DFT results

At the r2SCAN+rVV10 with HSE06 band edges level, cubic ZnS(110) grown on cubic CuI(110) shows a valence offset (film less substrate) of -1.49 eV and a conduction offset (film less substrate) of -0.638 eV.
According to r2SCAN+rVV10 with HSE06 band edges, SrTa2O6(001) grown on Ba2TiO4(10-1), coincidence cell 2 has a valence offset (film less substrate) of -0.541 eV and a conduction offset (film less substrate) of -1.50 eV.
At the r2SCAN+rVV10 with HSE06 band edges level, RbLaSe2(10-11) grown on CuInSe2(110) shows a valence offset (film less substrate) of -0.642 eV and a conduction offset (film less substrate) of 1.49 eV.
At the r2SCAN+rVV10 with HSE06 band edges level, AgScSe2(0001) grown on BaZnO2(10-10) shows a valence offset (film less substrate) of 1.76 eV and a conduction offset (film less substrate) of -0.874 eV.
According to r2SCAN+rVV10 with HSE06 band edges, AlSb(110) grown on CaO(100) has a valence offset (film less substrate) of 3.39 eV and a conduction offset (film less substrate) of -0.368 eV.
According to r2SCAN+rVV10 with HSE06 band edges, RbCl(110) grown on ZnAl2O4(110) has a valence offset (film less substrate) of -0.0926 eV and a conduction offset (film less substrate) of 0.160 eV.
According to r2SCAN+rVV10 with HSE06 band edges, SiO2(001) (P4_12_12) grown on GdNbO4(110) (remark: 4f levels left out) has a valence offset (film less substrate) of -0.737 eV and a conduction offset (film less substrate) of 1.63 eV.
At the r2SCAN+rVV10 with HSE06 band edges level, P41212 SiO2(100) on F-43m CdTe(100) shows a valence offset (film less substrate) of -4.05 eV and a conduction offset (film less substrate) of 2.22 eV. In the lab, the interface of SiO2 with CdTe shows a valence band offset of 4.7 eV (CdTe's edge is the higher, (111) face).
According to r2SCAN+rVV10 with HSE06 band edges, MoO3(100) grown on KSmS2(10-14) (remark: 4f levels left out) has a valence offset (film less substrate) of -2.52 eV and a conduction offset (film less substrate) of -2.41 eV.
At the r2SCAN+rVV10 with HSE06 band edges level, AlAs(110) grown on trigonal Si3N4(10-10), coincidence cell 2 shows a valence offset (film less substrate) of 1.72 eV and a conduction offset (film less substrate) of -2.44 eV.
At the r2SCAN+rVV10 with HSE06 band edges level, WO3(001) grown on Ba3GeO(010) shows a valence offset (film less substrate) of -2.70 eV and a conduction offset (film less substrate) of -1.62 eV.
According to r2SCAN+rVV10 with HSE06 band edges, NdGaO3(100) grown on Si(110) (remark: 4f levels left out) has a valence offset (film less substrate) of -4.28 eV and a conduction offset (film less substrate) of 0.280 eV.